{"formula": "(010)-oriented Sc6Sb5Se surface", "sg": "#12", "case": "terminated by Sc2Sb2 over Sc2SbSe", "xc": "r2SCAN meta-GGA", "WF [eV]": 4.2}
{"formula": "Hf3Fe2Si3", "sg": "Cmcm", "case": "(001) surface, ending in Hf over Fe", "xc": "r2SCAN meta-GGA", "WF [eV]": 3.8}
{"formula": "scandium manganese rhodium boride Sc2MnRh5B2", "sg": "#127", "case": "(210) face, terminated by Sc over Sc2MnRh3", "xc": "r2SCAN meta-GGA", "WF [eV]": 4.0}
{"formula": "Ce-Au-Cd compound CeAu4Cd2", "sg": "#139", "case": "(110) face, terminated by a half-occupied layer of Au over CeAu2", "xc": "r2SCAN meta-GGA", "WF [eV]": 4.1}
{"formula": "Tb-Fe-Ga compound Tb2FeGa8", "sg": "#123", "case": "(101) face, terminated by Ga over Ga and Tb", "xc": "r2SCAN meta-GGA", "WF [eV]": 4.1}
{"formula": "Y-Ru-Zn compound Y2RuZn4", "sg": "#129", "case": "(001) face, terminated by a half-occupied layer of Y over Y", "xc": "r2SCAN meta-GGA", "WF [eV]": 2.9}
{"formula": "nickel chromium selenide NiCr2Se4", "sg": "#12", "case": "(100) face, terminated by a half-occupied layer of Ni over Se", "xc": "r2SCAN meta-GGA", "WF [eV]": 5.1}
{"formula": "Ta-W compound TaW7", "sg": "#229", "case": "(211) face, terminated by a half-occupied layer of W over TaW3", "xc": "r2SCAN meta-GGA", "WF [eV]": 4.4}
{"formula": "(0001)-oriented C36 Zn2Hf surface", "case": "terminated by 3 Zn over Hf and Zn", "xc": "r2SCAN meta-GGA", "WF [eV]": 4.6}
{"formula": "(221)-oriented Ta4CN3 surface", "sg": "#221", "case": "terminated by Ta2N2 over Ta2CN", "xc": "r2SCAN meta-GGA", "WF [eV]": 4.7}
{"formula": "hafnium titanium telluride HfTi2Te6", "sg": "#162", "case": "(0001) face, terminated by 3 Te over HfTi2", "xc": "r2SCAN+rVV10", "WF [eV]": 5.0}
{"formula": "Rh-Cr-Sn compound Rh2CrSn", "sg": "#139", "case": "(101) face, terminated by Cr over Rh", "xc": "r2SCAN meta-GGA", "WF [eV]": 3.7}
{"formula": "copper scandium oxide Cu5Sc5O13", "sg": "#1", "case": "(211) face, terminated by O over O and 2 O", "xc": "r2SCAN meta-GGA", "WF [eV]": 5.5}
{"formula": "(101)-oriented La4SiAs2 surface", "sg": "#122", "case": "terminated by LaAs over 2 La", "xc": "r2SCAN+rVV10", "WF [eV]": 2.9}
{"formula": "silver magnesium tin telluride AgMgSn2Te4", "sg": "#10", "case": "(100) face, terminated by a half-occupied layer of AgMg over 2 Te", "xc": "r2SCAN+rVV10", "WF [eV]": 4.5}
{"formula": "Pr-Sn compound PrSn2", "sg": "#65", "case": "(010) face, terminated by Sn over Pr", "xc": "r2SCAN meta-GGA", "WF [eV]": 3.5}
{"formula": "Sc-Ga compound ScGa2", "sg": "#65", "case": "(110) face, terminated by Ga over Ga and Sc", "xc": "r2SCAN meta-GGA", "WF [eV]": 4.5}
{"formula": "(101)-oriented Fe4MnB2P surface", "sg": "#140", "case": "terminated by P over Fe", "xc": "r2SCAN meta-GGA", "WF [eV]": 4.7}
{"formula": "Sc-Pt compound Sc2Pt", "sg": "#62", "case": "(001) face, terminated by Sc over Pt", "xc": "r2SCAN meta-GGA", "WF [eV]": 3.1}
{"formula": "Sc-Zr-Al compound Sc3ZrAl8", "sg": "#160", "case": "(0001) face, terminated by Sc over Al, Sc, 3 Al and Zr", "xc": "r2SCAN meta-GGA", "WF [eV]": 3.5}
{"formula": "EuNi5As3", "sg": "Cmcm", "case": "(001) surface, ending in half a plane of Ni over Ni and As", "xc": "r2SCAN meta-GGA", "WF [eV]": 4.5}
{"formula": "(100)-oriented W2CrTe2Se4 surface", "sg": "#7", "case": "terminated by Se over W, Se and Se", "xc": "r2SCAN+rVV10", "WF [eV]": 4.8}
{"formula": "nickel silicide NiSi2", "sg": "#225", "case": "(110) face, terminated by NiSi2 over NiSi2", "xc": "r2SCAN meta-GGA", "WF [eV]": 4.6, "observed": "NiSi2 (Fm-3m): work function = 5.03 eV"}
{"formula": "(001)-oriented MoLaAsO surface", "sg": "#129", "case": "terminated by La over 2 O", "xc": "r2SCAN meta-GGA", "WF [eV]": 3.5}
{"formula": "(310)-oriented GaCu2LaSr2O7 surface", "sg": "#46", "case": "terminated by Cu over Cu and Sr", "xc": "r2SCAN meta-GGA", "WF [eV]": 4.2}
{"formula": "Y6AsO12", "sg": "R-3", "case": "(21-34) surface, ending in Y6AsO12 over Y6AsO12", "xc": "r2SCAN meta-GGA", "WF [eV]": 5.4}
{"formula": "strontium ruthenium oxide SrRuO3", "sg": "#20", "case": "(001) face, terminated by O over Ru", "xc": "r2SCAN meta-GGA", "WF [eV]": 5.5, "observed": "SrRuO3 (Pnma): work function = 5.3 eV (approximate value)"}
{"formula": "Zr5AlPb2", "sg": "I4/mcm", "case": "(101) surface, ending in Zr over Pb", "xc": "r2SCAN meta-GGA", "WF [eV]": 3.7}
{"formula": "titanium ruthenium oxide TiRu3O8", "sg": "#71", "case": "(110) face, terminated by Ti over O", "xc": "r2SCAN meta-GGA", "WF [eV]": 3.2}
{"formula": "potassium niobium sulfide KNbS2", "sg": "#194", "case": "(10-10) face, terminated by a half-occupied layer of KNb over S", "xc": "r2SCAN meta-GGA", "WF [eV]": 2.8}
{"formula": "Ba-Rh-In compound BaRhIn3", "sg": "#65", "case": "(001) face, terminated by 5 In over Ba2Rh2In", "xc": "r2SCAN meta-GGA", "WF [eV]": 4.3}
{"formula": "iridium silicide Ir3Si2", "sg": "#164", "case": "(01-11) face, terminated by Si over 3 Ir", "xc": "r2SCAN meta-GGA", "WF [eV]": 4.9}